Simulation summary

Tersoff (force field) predicts that ordered Ge₀.₂₅Si₀.₇₅ (P-4m2, No. 115) (-3% isotropic strain within the (001) plane) has a volume of 20.0 Å^3/atom.
PET-OMAD-S (machine-learned potential) gives MgZnO2 (P-6m2) (-1.5% biaxial strain in the (10-10) plane) a volume of 11.1 Å^3/atom.
rev-vdW-DF2 predicts that Mn2PBr (R3m) has a volume of 19.4 Å^3/atom.
DFT (r2SCAN) predicts that Sn₂ZnS₃ (P-3m1, No. 164) has a volume of 21.6 Å^3/atom.